Calculated properties

Compound; Space group; System; measured; Method; Remark; Surface energy σ [J m-2]
InBP2; R3m; (11-20) surface, 3.6 Å film; -; PBEsol; -; 0.25
La2Ni2In (100); #127; 3.8 Å film; -; r2SCAN; -; 0.99
LaNiBN; P4/nmm; (100) surface, 7.5 Å film; -; PBE; -; 1.50
TiIrSi2 (100); #31; 7.8 Å film; -; PET-MAD-S 1.6 (machine-learned potential); -; 1.56
α-quartz SiO2; P3221; (0001) surface, 5.5 Å film; SiO2 (quartz, P3121): mean surface energy 0.78 J/m² (powder); PBEsol; -; 2.39
LuNi2B2C (100); #139; 5.2 Å film; -; r2SCAN; -; 2.55
In2GaPAs2 (010); #8; 8.3 Å film; -; WC; doubtful: it includes the strain energy of another functional's geometry; 0.64
Pd (110); -; 11.0 Å film; Pd (fcc, Fm-3m): mean surface energy 2.1 J/m²; optB88-vdW; doubtful: it includes the strain energy of another functional's geometry; 1.84
WMoN2; P3m1; (11-20) surface, 8.7 Å film; -; PBE; doubtful: it includes the strain energy of another functional's geometry; 1.27
ordered Al0.5Ga0.5As (010); #8; 4.0 Å film; -; PBE+D3(BJ); doubtful: it includes the strain energy of another functional's geometry; 0.74
NbS; P-6m2; (11-20) surface, 6.5 Å film; -; PET-OMat-S (machine-learned potential); -; 1.03
ScInS3 (010); #8; 5.7 Å film; -; PBE; -; 0.42
In6Sn (100); #12; 11.2 Å film; -; PBE; doubtful: it includes the strain energy of another functional's geometry; 0.35
ordered HgS0.5Te0.5 (11-20); #160; 4.4 Å film; -; LDA; doubtful: it includes the strain energy of another functional's geometry; 0.20
tetragonal SrHfO3 (100); -; 5.8 Å film; -; PET-OMAD-S (machine-learned potential); -; 1.15
TiSi (110); #225; 8.9 Å film; -; PBE; doubtful: it includes the strain energy of another functional's geometry; 1.98
body-centered cubic Sr (110); -; 9.9 Å film; -; PBEsol; -; 0.40
rutile TiO2 (100); -; 6.9 Å film; TiO2 (rutile, P42/mnm): mean surface energy 2.2 J/m² (anhydrous surface); rigid-ion Morse (force field); -; 1.84
Fe3Co; Cmmm; (010) surface, 8.1 Å film; -; PET-OMat-S (machine-learned potential); -; 2.43
theta-Al2O3 (001); -; 10.9 Å film; Al2O3 (phase not stated): mean surface energy 0.905 J/m² (face); PBE+D3(BJ); doubtful: it includes the strain energy of another functional's geometry; 1.92
Co2Ni (0001); #164; 18.0 Å film; -; PBEsol; -; 2.71
WMo2Si6; C222; (001) surface, 6.6 Å film; -; WC; doubtful: it includes the strain energy of another functional's geometry; 2.25
Bi2O2Se; I4/mmm; (101) surface, 11.2 Å film; -; SevenNet-0 (machine-learned potential); -; 0.37
InGaNSb; P3m1; (11-20) surface, 7.7 Å film; -; RPBE+D3; doubtful: it includes the strain energy of another functional's geometry; 0.31
9R-ZnS (11-20); -; 7.5 Å film; -; PBE; -; 0.44
TaPbS2 (11-20); #194; 6.8 Å film; -; PBEsol; doubtful: it includes the strain energy of another functional's geometry; 1.17
AuCuSn2 (10-10); #164; 11.0 Å film; -; r2SCAN+rVV10+SOC; doubtful: it includes the strain energy of another functional's geometry; 0.97
TiIrO4; P21/c; (010) surface, 9.7 Å film; -; MACE-MPA-0 (machine-learned potential); -; 1.13
WPtNi; Imm2; (010) surface, 5.6 Å film; -; PET-OMat-S (machine-learned potential); -; 2.89
marcasite-type CuSe2 (010); -; 6.1 Å film; -; PET-OMAD-S (machine-learned potential); -; 0.18
rocksalt TaC (110); #225; 4.7 Å film; TaC (phase not stated): mean surface energy 1.29 J/m² (1373 K); optB88-vdW; doubtful: it includes the strain energy of another functional's geometry; 3.63
t-HfO2 (100); -; 5.4 Å film; -; r2SCAN; doubtful: it includes the strain energy of another functional's geometry; 2.07